First-principles data

DFT (r2SCAN) gives La2 O2 Te1 in No. 139 (T = 600 K) a median mean free path of heat-carrying phonons of 10 nm, a thermal-conductivity-weighted median phonon group velocity of 2.3 km/s and a median heat-carrier lifetime of 5.1 ps.
r2SCAN+U gives In2 Mg1 O6 V1 in No. 1 (T = 300 K) a κ$_L$,a of 8.1 W/(m K), a κ$_L$,b of 7.9 W/(m K) and a lattice part of the thermal conductivity along c of 7.6 W/(m K).
r2SCAN with spin–orbit coupling gives electrons in BiInF6 in R-3 a 600 K Seebeck coefficient when doped to 1e+18 carriers per cubic centimeter of -723 μV K⁻¹, a 600 K Seebeck coefficient when doped to 1e+19 carriers per cubic centimeter of -525 μV K⁻¹, a 600 K Seebeck coefficient when doped to 1e+20 carriers per cubic centimeter of -328 μV K⁻¹ and a 600 K Seebeck coefficient when doped to 1e+21 carriers per cubic centimeter of -144 μV K⁻¹.
r2SCAN+U gives Ga2 Mn1 O8 Te1 in No. 65 (T = 300 K) a median phonon group velocity (heat-carrying modes, minimum-κ direction) of 2.8 km/s and a median relaxation time of heat-carrying phonons along the lowest-κ direction of 9.7 ps.